Simulation summary

4H-SiC [P63mc, #186], vanadium-on-Si substitution paired with a Be-on-Si substitution, 4H polytype, charge 0, spin 1/2, on the hexagonal site of Si and the quasi-cubic site of Si, about C1 symmetry, nucleus: Si with 4 C at 1.86 to 1.90 Å, 1.86 Å from the atom with the most spin, the highest in isotropic coupling's size of 3 such; HSE (remark: the isotropic part lacks core polarization); smallest-magnitude principal value of the ²⁹Si hyperfine tensor: 25.1 MHz; intermediate-magnitude principal value of the ²⁹Si hyperfine tensor: 28.1 MHz; ²⁹Si principal hyperfine coupling constant of largest magnitude: 29.9 MHz